{"compound": "As7 Bi1 Te12", "space_group": "Pm", "method": "r²SCAN+D3(BJ)+SOC", "remark": "doubtful: it includes the strain energy of another functional's geometry", "formation energy per atom [eV per atom]": 0.03}
{"compound": "ordered In0.25Ga0.25Al0.5Sb", "space_group": "R3m", "method": "r2SCAN meta-GGA", "formation energy per atom [eV per atom]": -0.23}
{"compound": "Br4 Cd1 Na2", "space_group": "Cmmm", "method": "DFT (PBEsol)", "refractive index at 193 nm": 2.286, "k (193 nm)": 1.271, "mean long-wavelength refractive index": 1.797}
{"compound": "CrRuIrGa", "space_group": "R3m", "method": "HSEsol", "net magnetic moment μ [μB/atom]": 0.00}
{"compound": "Fe4 Ir1 Ti1", "space_group": "F-43m", "system": "uniaxial strain ε = +1.2% along [001]", "method": "DFT (PBEsol)", "computed band gap [eV]": 0.00}
{"compound": "Ta2AlC MAX phase", "expt.": "Poisson's ratio = 0.2 (211 MAX phase), longitudinal speed of sound = 5350 m/s (211 MAX phase), transverse speed of sound = 3250 m/s, or 3.25 km/s (211 MAX phase), Debye temperature = 326 K (211 MAX phase, calorimetric)", "method": "PET-MAD-S 1.6 (machine-learned potential)", "elastic constant C44 [GPa]": 130.4, "Poisson's ratio (Voigt–Reuss–Hill average)": 0.231, "longitudinal sound velocity vl (polycrystalline) [km s⁻¹]": 5.011, "vt (polycrystal) [km s⁻¹]": 2.965, "Debye temperature from elastic constants [K]": 403.1}
{"compound": "Ni1 P2 Si1", "space_group": "P-4m2", "system": "(001) plane strained biaxially by +0.5%", "method": "r2SCAN meta-GGA", "length of lattice vector a [Å]": 3.489, "c [Å]": 5.491, "mass per unit volume [g cm⁻³]": 3.695, "average nearest-neighbor distance [Å]": 2.206, "minimum first-shell distance around Ni [Å]": 2.192, "longest Ni–X distance (X = first-shell neighbor) [Å]": 2.192}
{"compound": "ordered NbSnS3.5Se0.5", "space_group": "P3m1", "method": "rVV10", "volume [A^3/atom]": 22.1}